Computed values

1. AsCaCdI [Pmm2, No. 25], pressure: 1 GPa: GLLB-SC (remark: doubtful) directionally averaged hole effective mass (harmonic mean) 1.925 mₑ
2. HfO8Si3 [P2/m, No. 10]: DFT-PBE directionally averaged hole effective mass (harmonic mean) 1.659 mₑ
3. HfZrO4 [Pmmn], at 4.5 GPa: DFT-PBEsol (remark: doubtful) directionally averaged hole effective mass (harmonic mean) 1.134 mₑ
4. CdMgO8Si2Zn2 [C2, No. 5]: DFT-r2SCAN (remark: doubtful) directionally averaged hole effective mass (harmonic mean) 2.797 mₑ
5. open-framework elemental silicon (Si24) [Cmcm, No. 63], biaxial ε∥ = +1.5%, (100) plane: GFN1-xTB (tight binding) directionally averaged hole effective mass (harmonic mean) 0.455 mₑ, strain energy 4.976 meV atom⁻¹, mean biaxial stress (tension positive) 2.180 GPa [experimental value: unstrained Si (phase not stated): hole mass 0.16 m_e (lowest hole mass)]
6. GaLiSTe [R3m, No. 160]: revPBE+D3(BJ) directionally averaged hole effective mass (harmonic mean) 0.336 mₑ
7. TiSSe, sheet: DFT-PBEsol directionally averaged hole effective mass (harmonic mean) 0.351 mₑ
8. SeTe4Zn5 [Imm2, No. 44]: DFT-r2SCAN directionally averaged hole effective mass (harmonic mean) 0.253 mₑ
9. Ba2O5Sb2 [P21/c, No. 14], biaxial ε∥ = +1%, (001) plane: DFT-r2SCAN (remark: doubtful) directionally averaged hole effective mass (harmonic mean) 1.284 mₑ
10. CaF2 [Pnma], -2% uniaxial strain along [010]: DFT-PBEsol directionally averaged hole effective mass (harmonic mean) 2.132 mₑ, strain energy 1.769 meV atom⁻¹, stress along the uniaxial loading direction (positive for tension) -2.029 GPa
11. O12Sr4Ti3Zr [Pmmm, No. 47], biaxial ε∥ = -0.5%, (010) plane: DFT-r2SCAN directionally averaged hole effective mass (harmonic mean) 1.320 mₑ, strain energy 0.842 meV atom⁻¹, mean biaxial stress (tension positive) -1.872 GPa
12. La2MgO4 [I4/mmm, No. 139], (001) biaxial strain, ε∥ = +1.6%, ε⊥ = 0: DFT-PBEsol (remark: doubtful) directionally averaged hole effective mass (harmonic mean) 1.831 mₑ
13. Ga3InN6Sc2 [Pm, No. 6], biaxial ε∥ = -0.75%, (010) plane: DFT-PBEsol (remark: doubtful) directionally averaged hole effective mass (harmonic mean) 0.652 mₑ
14. AlGa2N3 [Cc]: TASK directionally averaged hole effective mass (harmonic mean) 0.517 mₑ
15. In4SeS3 [Pm]: DFT-PBEsol directionally averaged hole effective mass (harmonic mean) 0.307 mₑ, G_Hill 20.34 GPa, E_Hill 50.65 GPa, VRH Poisson's ratio 0.245, polycrystalline longitudinal elastic wave velocity vl 3.294 km/s
16. MoSe8W3 [Pmm2, No. 25], pressure: 3 GPa: PBE+D3(BJ) directionally averaged hole effective mass (harmonic mean) 0.775 mₑ
17. Al2GaInO6 [R3, No. 146], biaxial ε∥ = -2.4%, (0001) plane: DFT-PBEsol (remark: doubtful) directionally averaged hole effective mass (harmonic mean) 2.734 mₑ
18. S3TeW2 [Pmc21, No. 26], -3.6% axial strain in the [100] direction: DFT-PBE directionally averaged hole effective mass (harmonic mean) 1.123 mₑ
19. Rb2Te [P63/mmc], at 4.5 GPa: vdW-DF-cx directionally averaged hole effective mass (harmonic mean) 0.373 mₑ
20. SbScSe2Te [R3m, No. 160]: PBE+D3(BJ) directionally averaged hole effective mass (harmonic mean) 0.563 mₑ
21. Sr2CdP2 [Ibam]: mBJ directionally averaged hole effective mass (harmonic mean) 0.503 mₑ
22. AlGa2InO6 [P-3m1, No. 164], biaxial ε∥ = +0.75%, (10-10) plane: DFT-PBE (remark: doubtful) directionally averaged hole effective mass (harmonic mean) 1.623 mₑ
23. Bi2FeO6Sc [Cm, No. 8]: DFT-PBE directionally averaged hole effective mass (harmonic mean) 1.993 mₑ, maximum atom-resolved spin moment 3.930 Bohr magnetons
24. NaLaTi2O6 [Pmm2]: DFT (LDA) (remark: doubtful) directionally averaged hole effective mass (harmonic mean) 1.204 mₑ